K2HfCl2F4 in No. 12 by r2SCAN meta-GGA => hole mass (along b) 9.1 m_e, hole mass (at 10° from the normal to the ab plane) 27 m_e